PBEsol predicts that the (100) face of ordered Ta₀.₅Nb₀.₅P (space group No. 44) (slab thickness = 10.0 Å) has a work function of 4.7 eV.
PBE gives the (0001) face of In₃Sr (space group No. 194) (slab thickness = 10.0 Å) a work function of 3.1 eV.
RPBE predicts that a neutral Ta vacancy in a sheet of LiTa2S4 (28-atom cell) (remark: doubtful) has a work function of 5.8 eV.
r2SCAN+rVV10 gives the (100) face of TiSi (space group No. 65) (slab thickness = 7.2 Å) a work function of 4.0 eV.
r2SCAN+rVV10 gives the (010) face of CoAs₂ (space group No. 14) (slab thickness = 8.7 Å) a work function of 5.0 eV.
PBE gives the (100) surface of HfPtGe2 (space group Pmn21) (7.6 Å film) a work function of 4.3 eV.
PBE predicts that the (112̄0) face of LaNi₂Si (space group No. 166) (slab thickness = 8.0 Å) has a work function of 3.7 eV.
In the lab, MoN (phase not stated) shows a work function of 5.33 eV (capacitor top electrode material). PBE gives the (101̄0) face of MoN (space group No. 194) (slab thickness = 7.4 Å) a work function of 4.7 eV.
RPBE predicts that the (100) face of PtNiSi₂ (space group No. 31) (slab thickness = 5.3 Å) has a work function of 4.6 eV.
r2SCAN gives a slab model of the (100) surface of Fe₃C (thickness of about 8 Å, with substitution of the outermost Fe by Os) (remark: doubtful) a work function of 5.2 eV.
PBEsol gives a (111) film of NiAs2 (about 10 Å thick, with P for the outermost As) a work function of 5.1 eV.
PBEsol gives the (112̄0) face of NbAlMo (space group No. 156) (slab thickness = 4.5 Å) a work function of 4.5 eV.
r2SCAN gives a freestanding sheet of TiOCl (space group No. 59) (2L) (remark: doubtful) a work function of 5.1 eV.
PBEsol predicts that the (100) surface of Hf3Ge2 (space group P4/mbm) (7.1 Å film) has a work function of 3.9 eV.
PBE gives the (110) surface of WMo3 (space group P4/mmm) (6.7 Å film) a work function of 4.7 eV.
PBE predicts that the (101̄1) face of BaGe₃ (space group No. 194) (slab thickness = 11.5 Å) has a work function of 3.6 eV.